Calculated properties

Calculations on In2NO2Cl5 (Amm2) (start: r²SCAN) with GW (G0W0@r2SCAN) yield a theoretical band gap E_g of 5.02 eV.